Calculated properties

| Crystal | Symmetry | Case | Theory | Remark | Result |
|---|---|---|---|---|---|
| tetragonal W2Rh3Zn(110) | P4/mmm, tetragonal | 3.9 Å thick film | DFT (r2SCAN) | - | surface formation energy 2.76 J m⁻² |
| monoclinic Na2PdZnO4 | P2/m, monoclinic | - | GW (G0W0 from HSE06) | - | calculated band gap Eg 2.69 eV |
| cubic LiWF6 | Fm-3m, cubic | point defect Na_Li, site fraction 1/4 | rev-vdW-DF2 | doubtful: the average over energy may be far from the value at the Fermi level itself, and can even change the other way | density of states N(E) averaged over approximately EF ± 0.4 eV 1.017 states/eV per atom |
| tetragonal Co8Ni | I4/mmm, tetragonal | point defect Ni_Co[0] (next to 11 Co and 1 Ni), supercell size: 27 atoms | DFT (PBEsol) | - | density of states N(E) averaged over approximately EF ± 0.4 eV 1.125 states/eV per atom; DOS spin polarization near EF -62.41 %; net spin magnetisation per cell 40.2 μB; maximum local spin moment 1.695 μB |
| monoclinic Li3Lu3SeS5 | Cm, monoclinic | - | hybrid DFT (HSE06) | - | average distance from S to its 6 nearest neighbors 2.701 Å; average distance from Se to its 6 nearest neighbors 2.768 Å |
| monoclinic Ga3Al4BN8 | Cm, monoclinic | point defect B_i[0], pure-element reservoirs, 48-atom supercell | BLYP | doubtful: it includes the strain energy of another functional's geometry | defect formation energy 4.12 eV |
| Mn3PtNi4 | Cmmm | Zn substituting for Pt, 1 in 4 | r2SCAN+rVV10 | - | density of states N(E) averaged over approximately EF ± 0.4 eV 0.581 states/eV per atom; DOS spin polarization near EF -27.70 %; net spin magnetisation per cell 55.86 μB; maximum local spin moment 3.793 μB |
| rhombohedral MgZrO3(11-20) | R-3, rhombohedral | 8.0 Å thick film | OFR2 | - | ionization potential 6.21 eV |
| orthorhombic Sc2NiAs(010) | Amm2, orthorhombic | 5.5 Å thick film | r2SCAN+rVV10 | - | surface formation energy 1.92 J m⁻² |
| tetragonal Y3Au2Ga | P4/mmm, tetragonal | - | HLE17 | - | density of states N(E) averaged over approximately EF ± 0.4 eV 0.832 states/eV per atom |
| monoclinic Cd3Hg2ZnSe6 | Pm, monoclinic | point defect I_Se (site 5 of 6), site fraction 1/12 | hybrid DFT (HSE06) | - | calculated widest band gap in the vicinity of the Fermi level 0.798 eV; calculated energy separation between the highest filled and lowest empty states 0.000 eV |
| Hf2ZrTaS8 | C2/m | sheet, 1 layer | rev-vdW-DF2 | - | density of states N(E) averaged over approximately EF ± 0.2 eV 0.392 states/eV per atom |
| Zn3Tl2Se6 | R3 | - | DFT (r2SCAN) | - | Voigt–Reuss–Hill shear modulus 20.38 GPa; isotropic Young's modulus in the Voigt–Reuss–Hill (VRH) scheme 52.60 GPa; elastic constant C11 74.90 GPa; elastic constant C12 33.40 GPa; elastic constant C13 19.16 GPa; elastic constant C33 84.28 GPa |
| trigonal Rb3K3Pd3SiC5 | P31m, trigonal | dopant pair: middle | LC-ωPBE | - | calculated widest band gap in the vicinity of the Fermi level 4.972 eV; calculated energy separation between the highest filled and lowest empty states 4.972 eV |
| Rh2Pt4In7Sn | Pm | - | DFT (r2SCAN) | - | average volume per atom 20.8 Å3/atom |
| monoclinic ordered BaCuCrTe2.5S0.5 | Pm, monoclinic | - | SevenNet-0 (machine-learned potential) | doubtful: the cell and its end members may not have kept one structure | ΔH_mix relative to BaCuCrTe3 (P21/m) and BaCuCrS3 (P21/m) 20.85 meV per atom |
| tetragonal PtAu | P4/nmm, tetragonal | - | MS-PBEl | - | density of states N(E) averaged over approximately EF ± 0.4 eV 0.879 states/eV per atom |
| orthorhombic RbCuO2(100) | Cmcm, orthorhombic | 12.1 Å thick film | vdW-DF3-opt2 | - | E_vac − E_CBM 3.22 eV |
| KNaGdTaO5 | P4/nmm | (100) surface, 5.6 Å film | HISS | doubtful: it includes the strain energy of another functional's geometry | surface formation energy 0.82 J m⁻² |
| LaScGa6 | P4/mmm | - | DFT (r2SCAN) | - | cell length a 4.284 Å; cell length c 8.497 Å |
| orthorhombic Ca2Al2O5 | Ima2, orthorhombic | point defect Nb_Ca, site fraction 1/8 | PBEsol+DMFT | - | largest screened d-shell local moment in the paramagnetic phase 2.769 μB; max. instantaneous d moment 2.895 μB |
| MnCo | Pmma | (100) surface, 11.6 Å film | v2-sregTM | - | density of states N(E) averaged over approximately EF ± 0.2 eV 1.212 states/eV per atom |
| WMoSiGe3 | Amm2 | - | DFT (r2SCAN) | - | cell length a 4.655 Å; length of lattice vector b 4.661 Å; cell length c 8.092 Å |
| tetragonal SrAg2GeSi(100) | I4mm, tetragonal | 6.6 Å thick film | r2SCAN+rVV10 | - | density of states N(E) averaged over approximately EF ± 0.2 eV 0.370 states/eV per atom |